Computed values

Crystal  Method  Result
Al(N(CH3)2)Cl2 adsorbed on Al/Cu-terminated η2-CuAl(001) (axes b < c < a)  rev-vdW-DF2  minimum bond length from adsorbed-species aluminum to surface copper 2.36 Å; shortest bond from adsorbate Al to surface Al 2.86 Å; minimum bond length from adsorbed-species nitrogen to surface aluminum 2.02 Å; minimum bond length from adsorbed-species chlorine to surface aluminum 2.40 Å; d_Al–N of the adsorbed species 1.98 Å; longest carbon-nitrogen bond length in the adsorbate 1.49 Å
AlH(N(CH3)2) adsorbed on Al/Cu-terminated θ-CuAl2(101)  rev-vdW-DF2  minimum bond length from adsorbed-species aluminum to surface copper 2.38 Å; shortest bond from adsorbate Al to surface Al 2.80 Å; minimum bond length from adsorbed-species nitrogen to surface aluminum 2.00 Å; d_Al–N of the adsorbed species 1.99 Å; d_C–N of the adsorbed species 1.49 Å; d_Al–H of the adsorbed species 1.60 Å